First-principles data

- gaseous tBuF, name: tert-butyl fluoride: binary-encounter-Bethe (BEB) theory on Hartree-Fock orbitals with an ωB97M-V threshold total electron-impact ionization cross section at the peak 11.2 Å²
- amorphous InGaZnO4 (cooled at 3 K/ps), O atom (neighbours Ga at 1.85 Å (which has 5 O), Zn at 2.07 Å (5 O), In at 2.12 Å (6 O); H at 2.16 Å; 2.16 Å from the defect) at interstitial H (charge 0; as H on metal; nearest metals Zn at 1.8 Å, Ga at 2.2 Å, Zn at 2.4 Å, Zn at 2.6 Å and Ga at 2.7 Å): LAK on r²SCAN geometries (remark: a learned potential made the glass; this form is never the stable one in HSE06) Ns↑ − Ns↓ in the atom's PAW sphere 0.005 electrons, p spin population ρp inside the atom's PAW sphere 0.151 electrons
- pristine RuAl (110) facet, O atom (in C5MoO5; bonded to C and Mo) of reacted Mo(CO)6 (split into C5MoO5 (on Al and Ru) and CO (on Al and Ru)), surface coverage 1.00 nm⁻²: r²SCAN+rVV10 (remark: other products may be lower) bond distance R(O–C) 1.22 Å, bond distance R(O–Mo) 2.33 Å, height h above the top non-H atom of the adsorbate-free slab 2.7 Å
- an isolated pair of neutral Mn and I atoms, lowest electronic state found, relative to the separate atoms: scalar-relativistic CCSD(T) (remark: not checked against measurements; less sure, as one determinant describes the pair poorly) pair potential V(r) at r = 1.8 Å 5.032 eV, pair potential V(r) at r = 2 Å 0.929 eV
- polar orthorhombic (Pca21) HfO2 with N on 1.56% of the anion sites and F on 1.56% of the anion sites, stress-free, Hf32O62NF cell: DFT (PBEsol) (remark: not checked against measurements) average high-frequency dielectric constant ε∞ 5.15
- isolated AlN(10-10) slab of 6 cation planes built from the P6_3mc wurtzite phase, (2×1) surface cell of 31 Å², 4 H2O adsorbed per side: LDA on r²SCAN+rVV10 geometries (remark: not checked against measurements) ΔE vs. bulk WZ (P63mc) + free H2O at 0 K -452.2 meV per cation
- surface-hydroxylated m-HfO2(-111) (2.3 OH_t and 2.3 OH_br per nm²), surface Hf atom (bonded to 6 O, and to Ru of the adsorbate; 1.9 Å below the adsorbate-free surface's top heavy atom) beside the adsorbed product of the step O-H* + RuCp2 → O-Ru(C5H5)* + CpH, surface coverage 0.76 nm⁻²: PBEsol ΔSCF on r²SCAN+rVV10 geometries (remark: its lab check passed, but had no case like this; its calibration, in a metal, may not carry over; the product may have lower forms; less sure for a transition metal in a compound) Hf 4f7/2 binding energy (referenced to the vacuum level of the adsorbate-free surface, calibrated to one measured line) 20.67 eV
- platinum, gallium substitutional: DFT (PBEsol) (remark: this method missed its lab check) diagonal component of the isotropic elastic dipole tensor, P11 = P22 = P33 (positive for lattice expansion) -1.9 eV
- Mo(CH3C(CH2)(CH3)N)((CH3)3CN) adsorbed on Mo/N-terminated β-Mo2N(001): rev-vdW-DF2 (remark: the program warned about an electronic state) shortest Mo-Mo bond length at the adsorbate/surface interface 2.65 Å, minimum bond length from adsorbed-species carbon to surface molybdenum 2.23 Å, minimum bond length from adsorbed-species nitrogen to surface molybdenum 2.05 Å, length of the longest C-C bond within the adsorbed species 1.56 Å, intramolecular Mo–N bond length of the adsorbed species 1.93 Å, intramolecular C–N bond length of the adsorbed species 1.46 Å
- interstitial molecular O2 in amorphous In-Ga-Zn-O with In:Ga:Zn of 2:1:3, at a site beside a void where it rests at charge 0 as a triplet O2 molecule, with O bonded to Zn at 2.39 Å, and O bonded to Zn at 2.20 Å, Zn at 2.35 Å: DFT (r2SCAN) (remark: a learned potential made the glass; not checked against measurements, and a related check on crystals missed; one site in one model) U_eff -0.19 eV
- SiH3I(a) → SiH3(a) + I(a) on the Si-terminated (10-12) face of NbSi2: rev-vdW-DF2 (remark: it probably has a faster way to split) transition-state Si–I bond length for the bond being broken 2.69 Å, magnitude of the TS imaginary frequency with the slab atoms held fixed 112 1/cm, net charge on the adsorbate at the saddle point (Bader partitioning) -0.11 e, ZPE correction to the forward barrier -0.02 eV
- gas-phase reaction Al(N(CH3)2)Cl2 → AlCl2 + N(CH3)2: ωB97M(2)//PBE0-D3(BJ) (remark: not checked against measurements) ΔHr(T = 298 K) 394.9 kJ mol⁻¹